{"formula": "SiH₂I₂ on Si₀.₅Ge₀.₅(100)-(2×1):Cl, one Cl on every dimer atom", "case": "coverage 0.82 per nm², reacted: split into SiH2ClI (with Cl from the surface, unbound) and I (on Ge), 1 I-Si bond opened", "xc": "RPBE-D3//r²SCAN+rVV10", "remark": "not checked against measurements; one random arrangement of the alloy; other products may be lower", "reactive adsorption energy E_ads vs. gas-phase adsorbate (more negative = stronger binding) [eV]": -0.66}
{"formula": "B₂H₆ adsorbed on the clean Cu₂O(111) surface", "case": "coverage 0.81 per nm², reacted: 1 of its B on 1 Cu, 1 of its B on 1 O, 2 of its H on 1 Cu, rearranged, and in the adsorbate 1 B-H bond opened", "xc": "RPBE-D3//r²SCAN+rVV10", "remark": "not checked against measurements; other products may be lower", "reactive adsorption energy E_ads vs. gas-phase adsorbate (more negative = stronger binding) [eV]": -1.48}
{"formula": "WCl5 adsorbed on bare Ti(0001)", "case": "coverage 0.84 per nm², reacted: split into WCl4 (on Ti) and Cl (on Ti), 1 W-Cl bond opened", "xc": "r²SCAN+rVV10", "remark": "this method missed its lab check; the slab's magnetism is unchecked; the slab's magnetism is probably much exaggerated; other products may be lower", "reactive adsorption energy E_ads vs. gas-phase adsorbate (more negative = stronger binding) [eV]": -9.53}
{"formula": "RuO₄ adsorbed on H-terminated Ge(100)-(2×1) with one H per dimer atom", "case": "coverage 0.78 per nm², reacted: split into GeRuO3H (with GeH from the surface, on Ge) and O (on Ge), 1 Ru-O bond opened", "xc": "HSE06-D3//r²SCAN+rVV10", "remark": "not checked against measurements; other products may be lower", "reactive adsorption energy E_ads vs. gas-phase adsorbate (more negative = stronger binding) [eV]": -4.30}
{"formula": "adsorbed H₂O₂ on bare Ta(110)", "case": "coverage 0.81 per nm², reacted: split into 2 × OH (on Ta), 1 O-O bond opened", "xc": "RPBE", "remark": "the same calculation in r2SCAN+rVV10 missed its lab check", "reactive adsorption energy E_ads vs. gas-phase adsorbate (more negative = stronger binding) [eV]": -6.63}
{"formula": "acetic acid adsorbed on bare β-Si3N4(10-10)", "case": "coverage 0.76 per nm², reacted: split into C2H3O2 (on Si) and H (on N), 1 O-H bond opened", "xc": "RPBE-D3//r²SCAN+rVV10", "remark": "not checked against measurements; other products may be lower", "reactive adsorption energy E_ads vs. gas-phase adsorbate (more negative = stronger binding) [eV]": -4.98}
{"formula": "HBr adsorbed on hydroxylated tetragonal SrTiO₃(001), SrO-terminated, with 3.3 OH bridging two Sr and 3.3 lattice OH per nm²", "case": "coverage 0.83 per nm², reacted: split into Br (on Sr) and H (on O), 1 Br-H bond opened", "xc": "rev-vdW-DF2//r²SCAN+rVV10", "remark": "not checked against measurements; the real surface's reconstruction is left out; the surface is metastable, as it has a lower form; other products may be lower", "reactive adsorption energy E_ads vs. gas-phase adsorbate (more negative = stronger binding) [eV]": -2.05}
{"formula": "AlMe2(OiPr) adsorbed on Si(111), with one Cl on each top Si atom", "case": "coverage 0.87 per nm², reacted: split into AlC4H10OCl (with Cl from the surface, unbound) and CH3 (on Si), 1 Al-C bond opened", "xc": "r²SCAN+rVV10", "remark": "not checked against measurements; counts from the monomer, though the vapour can be largely dimers; other products may be lower", "reactive adsorption energy E_ads vs. gas-phase adsorbate (more negative = stronger binding) [eV]": -1.49}
{"formula": "acetylacetone (enol) adsorbed on bare anatase TiO2(001)", "case": "coverage 0.78 per nm², reacted: split into C5H7O2 (on O and Ti) and H (on O), 1 O-H bond opened", "xc": "rev-vdW-DF2//r²SCAN+rVV10", "remark": "the real surface's reconstruction is left out; the surface is metastable, as it has a lower form; other products may be lower", "reactive adsorption energy E_ads vs. gas-phase adsorbate (more negative = stronger binding) [eV]": -2.72}
{"formula": "XeF2 adsorbed on hydroxylated monoclinic HfO2(001), with 7.6 bridging OH per nm²", "case": "coverage 0.95 per nm², reacted: split into Xe (unbound) and 2 × F (on Hf), 2 Xe-F bonds opened", "xc": "RPBE-D3//r²SCAN+rVV10", "remark": "not checked against measurements; other products may be lower", "reactive adsorption energy E_ads vs. gas-phase adsorbate (more negative = stronger binding) [eV]": -1.25}
{"formula": "GaMe3 adsorbed on GaN(0001), with three F for every four top Ga atoms", "case": "coverage 0.95 per nm², reacted: split into GaC2H6 (on F and Ga) and CH3 (on Ga), 1 Ga-C bond opened", "xc": "HSE06-D3//r²SCAN+rVV10", "remark": "not checked against measurements; the slab has an unscreened polarization field; other products may be lower", "reactive adsorption energy E_ads vs. gas-phase adsorbate (more negative = stronger binding) [eV]": -3.56}
{"formula": "acetic acid adsorbed on amorphous Ta2O5 with 4.7 OH per nm²", "case": "coverage 0.79 per nm², reacted: split into C2H3O2 (on Ta) and H (on O), 1 O-H bond opened", "xc": "r²SCAN+rVV10", "remark": "not checked against measurements; one small patch, and a learned potential made the glass; the surface is metastable, as it has a lower form; other products may be lower", "reactive adsorption energy E_ads vs. gas-phase adsorbate (more negative = stronger binding) [eV]": -1.50}
{"formula": "HNMe2 adsorbed on GaAs(110), with one OH on each top Ga and one H on each top As", "case": "coverage 0.74 per nm², reacted: C2H8N (with H from the surface, unbound)", "xc": "ωB97M-V//r²SCAN+rVV10", "remark": "not checked against measurements; the surface is metastable, as it has a lower form; other products may be lower", "reactive adsorption energy E_ads vs. gas-phase adsorbate (more negative = stronger binding) [eV]": -1.59}
{"formula": "adsorbed NF₃ on bare Ni(111)", "case": "coverage 1.20 per nm², reacted: split into NF (on Ni) and 2 × F (on Ni), 2 F-N bonds opened", "xc": "rev-vdW-DF2", "remark": "the same calculation in r2SCAN+rVV10 missed its lab check; other products may be lower", "reactive adsorption energy E_ads vs. gas-phase adsorbate (more negative = stronger binding) [eV]": -5.20}
{"formula": "GaEt3 adsorbed on bare AlN(10-10)", "case": "coverage 1.08 per nm², reacted: split into GaC4H10 (on Al and N) and C2H5 (on Al), 1 Ga-C bond opened", "xc": "ωB97M-V//r²SCAN+rVV10", "remark": "not checked against measurements; other products may be lower", "reactive adsorption energy E_ads vs. gas-phase adsorbate (more negative = stronger binding) [eV]": -3.28}